First-principles data

We ran rev-vdW-DF2 on the reaction Al(C2H5)* + H* → Al* + C2H6* on Al-terminated θ-CuAl2(001) and found that its aluminum-carbon distance in the activated complex (bond being broken) is 2.26 angstrom, its C-H bond length in the transition state (forming bond) is 1.50 angstrom, its transition-state imaginary-mode wavenumber with immobile slab atoms, sign dropped is 1245 cm-1, its Q$_{ads}$^TS (Bader, net) is -0.27 e and its ΔZPE‡ (forward) is -0.01 eV.